Calculated properties

gaseous Mg(SH)2 was studied in PBE0-D3(BJ), where its distance from the central Mg to the ligand S atom equals 2.284 Å, its q_IAO of the central Mg equals 1.47 e and its Q_Bader of the central Mg equals 1.60 e.